tetragonal La$_{2}$GaAlO$_{6}$ (space group I4/m)
functional: DFT-PBEsol
lattice parameter along the a axis: 5.388 Å
unit-cell parameter c: 7.722 Å

bismuth chloride, two-dimensional crystal
functional: WC
valence band maximum below the vacuum level: 7.85 eV